* Zr2SiAsS2 (No. 115), (001) surface: DFT (r2SCAN) surface energy 0.4 J/m2